With ωB97M-V/SMD//B3LYP-D4, we obtain for the reaction of the SiO2 model cluster Si(OSiH3)F2-OSiH3 with HF2⁻ and NH4⁺ in water that breaks the Si–O bond (3 further explicit waters, etchant at 1 mol/L, its parts already together, associative path) (remark: this method missed its lab check) a gas-phase electronic part of the Gibbs energy barrier at 25 °C of 6.1 kJ/mol, a continuum solvation part of the Gibbs energy barrier at 25 °C of -50.5 kJ/mol, a zero-point part of the Gibbs energy barrier at 25 °C of 9.0 kJ/mol, a thermal enthalpy part of the Gibbs energy barrier at 25 °C of -4.5 kJ/mol and an entropic (-TΔS) part of the Gibbs energy barrier at 25 °C of 67.6 kJ/mol.
With ωB97M-V/SMD//B3LYP-D4, we obtain for oxidation by aqueous HO2⁻ of the Ge–Ge bond in germanium modeled as a GeH2(OH)–GeH3 cluster (3 further explicit waters, etchant at 1 mol/L, one-step oxidation) (remark: this method missed its lab check; ωB97M-V's barriers for Ge and SiGe are far above those from measured etch rates) a gas-phase electronic part of the Gibbs energy barrier at 25 °C of -54.2 kJ/mol, a continuum solvation part of the Gibbs energy barrier at 25 °C of 86.7 kJ/mol, a zero-point part of the Gibbs energy barrier at 25 °C of 3.3 kJ/mol, a thermal enthalpy part of the Gibbs energy barrier at 25 °C of 0.9 kJ/mol and an entropic (-TΔS) part of the Gibbs energy barrier at 25 °C of 49.3 kJ/mol.
With ωB97M-V/SMD//B3LYP-D4, we obtain for the aqueous cleavage of the Si-Si bond of Si(SiH3)(OH)2-SiH3 (a cluster model of silicon) by water (helped by NH3) (3 further explicit waters, etchant at 1 mol/L, associative path) (remark: this method missed its lab check) a gas-phase electronic part of the Gibbs energy barrier at 25 °C of -30.9 kJ/mol, a continuum solvation part of the Gibbs energy barrier at 25 °C of 20.0 kJ/mol, a zero-point part of the Gibbs energy barrier at 25 °C of 4.2 kJ/mol, a thermal enthalpy part of the Gibbs energy barrier at 25 °C of -3.3 kJ/mol and an entropic (-TΔS) part of the Gibbs energy barrier at 25 °C of 61.8 kJ/mol.
Calculations on the aqueous cleavage of the Si-N bond of Si(NH2)3-NHSiF3 (a cluster model of silicon nitride) by F⁻ (3 further explicit waters, etchant at 1 mol/L, associative path) with ωB97M-V/SMD//B3LYP-D4 (remark: this method missed its lab check; ωB97M-V's Si-N barriers are far below those from measured etch rates) yield a gas-phase electronic part of the Gibbs energy barrier at 25 °C of -54.6 kJ/mol, a continuum solvation part of the Gibbs energy barrier at 25 °C of 66.6 kJ/mol, a zero-point part of the Gibbs energy barrier at 25 °C of 9.5 kJ/mol, a thermal enthalpy part of the Gibbs energy barrier at 25 °C of -3.4 kJ/mol and an entropic (-TΔS) part of the Gibbs energy barrier at 25 °C of 60.9 kJ/mol.
Calculations on the aqueous cleavage of the Si-O bond of Si(OH)F2-OSiH3 (a cluster model of SiO2) by water (helped by NH4⁺) (3 further explicit waters, etchant at 1 mol/L, associative path) with ωB97M-V/SMD//B3LYP-D4 (remark: this method missed its lab check) yield a gas-phase electronic part of the Gibbs energy barrier at 25 °C of -10.8 kJ/mol, a continuum solvation part of the Gibbs energy barrier at 25 °C of -9.7 kJ/mol, a zero-point part of the Gibbs energy barrier at 25 °C of 11.7 kJ/mol, a thermal enthalpy part of the Gibbs energy barrier at 25 °C of -4.2 kJ/mol and an entropic (-TΔS) part of the Gibbs energy barrier at 25 °C of 63.3 kJ/mol.
With ωB97M-V/SMD//B3LYP-D4, we obtain for the aqueous cleavage of the Si-N bond of Si(OSi(OH)3)(OH)2-NHSiH3 (a cluster model of nitride with silica on it) by acid hydrolysis with H3O⁺ (3 further explicit waters, etchant at 1 mol/L, associative path) (remark: this method missed its lab check; ωB97M-V's Si-N barriers are far below those from measured etch rates) a gas-phase electronic part of the Gibbs energy barrier at 25 °C of -119.4 kJ/mol, a continuum solvation part of the Gibbs energy barrier at 25 °C of 71.6 kJ/mol, a zero-point part of the Gibbs energy barrier at 25 °C of 22.0 kJ/mol, a thermal enthalpy part of the Gibbs energy barrier at 25 °C of -10.4 kJ/mol and an entropic (-TΔS) part of the Gibbs energy barrier at 25 °C of 78.3 kJ/mol.
Calculations on HF2⁻-induced Si–Si cleavage of Si(SiH3)(OH)F-SiH3 in water (cluster model for Si) (3 further explicit waters, etchant at 1 mol/L, associative path) with ωB97M-V/SMD//B3LYP-D4 (remark: this method missed its lab check) yield a gas-phase electronic part of the Gibbs energy barrier at 25 °C of -102.6 kJ/mol, a continuum solvation part of the Gibbs energy barrier at 25 °C of 91.8 kJ/mol, a zero-point part of the Gibbs energy barrier at 25 °C of 7.7 kJ/mol, a thermal enthalpy part of the Gibbs energy barrier at 25 °C of -1.1 kJ/mol and an entropic (-TΔS) part of the Gibbs energy barrier at 25 °C of 55.7 kJ/mol.
Calculations on the aqueous cleavage of the Si-Si bond of Si(OH)-Si across the dimer of a nine-atom cage cut from Si(100) and capped with H (a cluster model of silicon) by water (3 further explicit waters, in pure water, direct path with no adduct) with ωB97M-V/SMD//B3LYP-D4 (remark: this method missed its lab check; a lower path may exist) yield a gas-phase electronic part of the Gibbs energy barrier at 25 °C of 46.9 kJ/mol, a continuum solvation part of the Gibbs energy barrier at 25 °C of -13.0 kJ/mol, a zero-point part of the Gibbs energy barrier at 25 °C of -2.7 kJ/mol, a thermal enthalpy part of the Gibbs energy barrier at 25 °C of -1.0 kJ/mol and an entropic (-TΔS) part of the Gibbs energy barrier at 25 °C of 47.6 kJ/mol.